Computed values

Calculations on Ti-for-Si substitution near the SiO2/Si3N4 interface (a-SiO2 side, 1.1 Å from interface 2, local coordination 1 N + 3 O) with HSE06 (remark: one site in one model; shallow levels aren't counted) yield a stable charge with the Fermi level at the VBM of amorphous Si3N4 of 0.00 e and a stable charge with the Fermi level at the CBM of amorphous Si3N4 of -1 e.
Calculations on N-vacancy defect near the interface of an amorphous Al2O3 film on amorphous Si3N4 (at a depth of 3.1 Å in amorphous Si3N4 from interface 2, 3-fold coordinated by Si) with HISS (remark: one site in one model; shallow levels aren't counted) yield a stable charge with the Fermi level at the VBM of amorphous Si3N4 of 3 e and a stable charge with the Fermi level at the CBM of amorphous Si3N4 of -1 e.